First-principles data

hexagonal La$_2$O$_3$ (No. 164), point defect Bi$_{\mathrm{La}}$, net magnetization 1 μB (q = +1), 0 μB (q = 0) by hybrid DFT (HSE06) (remark: one charge is never the lowest (negative U); such values missed their lab check) -> emission FWHM at 0 K for electron capture in charge state +1 0.49 eV
β-Ga2O3 (C2/m), F on O's site next to a vacancy of Ga, on the Ga site with 4 O neighbours at a mean 1.84 Å and the O site with 3 Ga neighbours at a mean 1.91 Å, net spin 3 μB at charge +1 and 2 μB at charge 0, in a metastable form at charge 0 by DD-r²SCAN (remark: the spin is unsure; such values missed their lab check) -> emission FWHM at 0 K for electron capture in charge state +1 0.61 eV
HfZrO4 (Pc), C on O's site next to interstitial H, on the O site with 2 Hf + 2 Zr neighbours at a mean 2.19 Å, net spin 1 μB at charge -2 and 0 μB at charge -3, in a metastable form at charge -2 by HISS (remark: one charge is never the lowest (negative U); such values missed their lab check) -> emission FWHM at 0 K for electron capture in charge state -2 0.52 eV
rutile SnO2 (P42/mnm), Os on Sn's site, net spin 3 μB at charge +1 and 2 μB at charge 0 by hybrid DFT (HSE06) (remark: such values missed their lab check) -> FWHM at 0 K of the luminescence from hole capture by a centre of charge 0 0.46 eV
m-HfO$_2$, (Ta$_{\mathrm{Hf}}$–Sn$_{\mathrm{Hf}}$) defect complex, net magnetization 1 μB (q = -2), 2 μB (q = -3) by HISS (remark: the pair isn't bound at some charges; the host also self-traps holes; such values missed their lab check) -> FWHM at 0 K of the luminescence from hole capture by a centre of charge -3 0.54 eV
anatase TiO2 (I41/amd), vanadium (V, which isn't a vacancy) on Ti's site, net spin 0 μB at charge +1 and 1 μB at charge 0 by DD-r²SCAN (remark: the host also self-traps holes; such values missed their lab check) -> FWHM at 0 K of the luminescence from hole capture by a centre of charge 0 0.49 eV
2H-AlN, (Vac$_{\mathrm{Al}}$–Si$_{\mathrm{Al}}$) defect complex, total magnetization (μB): 1 for q = -1, 0 for q = -2, metastable minimum for q = -1 by HISS (remark: such values missed their lab check) -> emission FWHM at 0 K for electron capture in charge state -1 0.60 eV, FWHM at 0 K of the luminescence from hole capture by a centre of charge -2 0.58 eV
cubic InP (No. 216), point defect In$_{\mathrm{P}}$, net magnetization 1 μB (q = -1), 0 μB (q = -2) by DFT (r2SCAN) (remark: one charge would lose its carrier to a band; such values missed their lab check) -> FWHM at 0 K of the luminescence from hole capture by a centre of charge -2 0.13 eV